{"compound": "Ag6MoCl12", "space_group": "R-3", "system": "(02-21) surface", "method": "DFT (r2SCAN)", "surface energy [J/m²]": 0.2}
{"compound": "Pd2Sb", "space_group": "Cmc21", "system": "(131) surface", "method": "DFT (r2SCAN)", "surface energy [J/m²]": 0.9}
{"compound": "CaCuGa4", "space_group": "Cmcm", "system": "(100) surface", "method": "DFT (r2SCAN)", "surface energy [J/m²]": 0.8}
{"compound": "spinel magnesium cobaltite(311) slab", "system": "no spin", "method": "r²SCAN+U", "surface energy [J/m²]": 2.3}